First-principles data

compound & space group & method & enthalpy of formation [eV per atom] \\
\hline
ordered Hf₁.₅Zr₀.₅Au & P4mm, tetragonal & r²SCAN & -0.46 \\
barium magnesium chloride Ba₂MgCl₆ & P2₁/c, monoclinic & r2SCAN+rVV10 & -2.76 \\
Na₂MnI₂Br₂ & Cmmm, orthorhombic & r2SCAN+U+rVV10 & -1.38 \\
barium indium fluoride BaIn₂F₈ & C2/m, monoclinic & r²SCAN & -3.22 \\
intermetallic La₄Ni₂Au₅ & P2/m, monoclinic & r²SCAN & -0.70 \\
TbCoSi2 & Cmcm & r²SCAN & -0.76 \\
C₂H₇N₇ & Pnma, orthorhombic & r2SCAN+rVV10 & -0.05 \\
intermetallic Ca₂YIn & P4mm, tetragonal & r²SCAN & -0.28 \\
yttrium scandium zirconium oxide YSc₂ZrO & P4/mmm, tetragonal & r²SCAN & -1.17 \\
YScCr2O8 & F222 & r2SCAN+U & -2.70 \\
strontium calcium gold nitride SrCa₂AuN & P4/mmm, tetragonal & r²SCAN & -0.77 \\
intermetallic Y₃Pd₂Zn & P4/mmm, tetragonal & r²SCAN & -0.72 \\
C₂₀H₁₀O₄ & P1̄, triclinic & r2SCAN+rVV10 & -0.09 \\
Ag7Te2Se2 & Cm & r²SCAN & -0.08 \\
intermetallic Hf₂Bi & C2/m, monoclinic & r²SCAN & -0.21 \\
C₁₆H₈F₆O₆S₂ & P1̄, triclinic & r2SCAN+rVV10 & -0.59 \\